Computed values

At the TASK level, H interstitial (H_i) near the interface, m-HfO₂(001) on a-SiO₂ (3.2 Å inside a-SiO₂ from interface 2, coordinated by 1 O (q = +1) or 1 Si (q = -1)) (remark: one site in one model; shallow levels aren't counted; its depth differs with its charge) shows a stable charge state (EF at VBM of monoclinic HfO₂) of 1 e and a thermodynamically stable charge q with EF at EC of monoclinic HfO₂ of -1 e.